Calculated properties

Crystal & Space group & System & Method & V/N [A^3/atom] \\
\hline
Fe3Co4Ge & P4/mmm & at 8 GPa & AM05 & 10.7 \\